Calculations on tetragonal Ni₂PdCoN (P4/mmm) with MACE-MPA-0 (machine-learned potential) yield a cell volume per atom of 10.8 Å³/atom.
Calculations on Zn3IrSn8 (Pm-3m) with r²SCAN yield a cell volume per atom of 23.9 Å³/atom.